{"compound": "wurtzite aluminum nitride", "space_group": "#186", "system": "Au replacing Al (Au_Al), uncharged, 2 unpaired electrons per defect, mean over crystal directions", "method": "PBEsol (partly with r2SCAN force constants) + T-matrix and Boltzmann transport", "remark": "the same calculation in r2SCAN missed its lab check; leaves out scattering by the defect's spin or reorientation; rough, as its electronic state depends on the k-points; sensitive to a small gap between the defect's levels", "lattice thermal conductivity at 300 K (1e17 defects/cm³) [W/(m K)]": 309, "lattice thermal conductivity at 300 K (1e18 defects/cm³) [W/(m K)]": 288, "lattice thermal conductivity at 300 K (1e19 defects/cm³) [W/(m K)]": 208, "lattice thermal conductivity at 300 K (1e20 defects/cm³) [W/(m K)]": 79.7, "lattice thermal conductivity at 300 K (1e21 defects/cm³) [W/(m K)]": 16.7}
{"compound": "c-indium oxide", "system": "Ir replacing In (Ir_In), S6-symmetric In site, q = +1, 1 unpaired electron(s), no free-carrier scattering, 1×10²⁰ cm⁻³", "method": "HSE06 (partly with r2SCAN force constants) + T-matrix and Boltzmann transport", "remark": "the same calculation in r2SCAN missed its lab check on dopants that give free carriers; leaves out scattering by the defect's spin or reorientation", "lattice thermal conductivity at 300 K (with only the defect's mass change) [W/(m K)]": 11.9}
{"compound": "4H-SiC", "space_group": "P63mc", "system": "interstitial Cr, 4H polytype, charge +1, 1 unpaired electron, no free-carrier scattering, 1e20 defects/cm³, averaged over directions", "method": "HSE06 (partly with r2SCAN force constants) + T-matrix and Boltzmann transport", "remark": "the same calculation in r2SCAN missed its lab check on dopants that give free carriers; the defect's scattering is probably a little low; leaves out scattering by the defect's spin or reorientation", "lattice thermal conductivity at 300 K (with only the defect's force-constant change, as if it had no mass) [W/(m K)]": 347}
{"compound": "ZnInGaO4 (indium gallium zinc oxide)", "space_group": "#160", "system": "Ag replacing Ga (Ag_Ga), ordered model, q = 0, defect density 1e20 cm⁻³, orientational average", "method": "r2SCAN + T-matrix and Boltzmann transport", "remark": "this method missed its lab check; the real, disordered material conducts heat much less well", "lattice thermal conductivity at 300 K (free paths limited by boundaries to 20 nm) [W/(m K)]": 4.83, "lattice thermal conductivity at 300 K (free paths limited by boundaries to 100 nm) [W/(m K)]": 7.96, "lattice thermal conductivity at 300 K (free paths limited by boundaries to 1000 nm) [W/(m K)]": 13.1}
{"compound": "monoclinic hafnium oxide", "space_group": "#14", "system": "As replacing Hf (As_Hf), +1 charge state, 1 × 10²⁰ defects per cm³, excluding scattering by free carriers, isotropic average", "method": "r2SCAN + T-matrix and Boltzmann transport", "remark": "this method missed its lab check on dopants that give free carriers; the defect's scattering is probably a little low; the host's anharmonic force constants fit less well than usual", "lattice thermal conductivity at 300 K (with only the defect's force-constant change) [W/(m K)]": 11.1}
{"compound": "hexagonal gallium nitride", "system": "Co replacing Ga (Co_Ga), +2 charge state, 1 × 10²⁰ defects per cm³, excluding scattering by free carriers, isotropic average", "method": "r2SCAN + T-matrix and Boltzmann transport", "remark": "this method missed its lab check on dopants that give free carriers; the defect's scattering is probably a little low; the change in the bonds probably reaches beyond the atoms calculated", "lattice thermal conductivity at 300 K (with only the defect's force-constant change) [W/(m K)]": 163}
{"compound": "beta-gallium oxide", "system": "Zn at an interstitial site (Zn_i), defects of charge +2, no scattering by free electrons or holes, mean over crystal directions", "method": "HSE06 (partly with r2SCAN force constants) + T-matrix and Boltzmann transport", "remark": "the same calculation in r2SCAN missed its lab check on dopants that give free carriers; the defect's scattering is probably a little low", "lattice thermal conductivity at 300 K (1e17 defects/cm³) [W/(m K)]": 16.2, "lattice thermal conductivity at 300 K (1e18 defects/cm³) [W/(m K)]": 16.2, "lattice thermal conductivity at 300 K (1e19 defects/cm³) [W/(m K)]": 15.5, "lattice thermal conductivity at 300 K (1e20 defects/cm³) [W/(m K)]": 11.8, "lattice thermal conductivity at 300 K (1e21 defects/cm³) [W/(m K)]": 6.08}
{"compound": "monoclinic zirconia", "system": "vacancy on the O sublattice, 3-fold O site, q = 0, 1e20 cm⁻³ defects, isotropic average", "method": "r2SCAN + T-matrix and Boltzmann transport", "remark": "this method missed its lab check; the change in the bonds probably reaches beyond the atoms calculated; the host's anharmonic force constants fit less well than usual; a lower structure may have been missed; this charge state may not be the stable one", "lattice thermal conductivity at 300 K (free paths limited by boundaries to 20 nm) [W/(m K)]": 4.82, "lattice thermal conductivity at 300 K (free paths limited by boundaries to 100 nm) [W/(m K)]": 6.89, "lattice thermal conductivity at 300 K (free paths limited by boundaries to 1000 nm) [W/(m K)]": 8.91}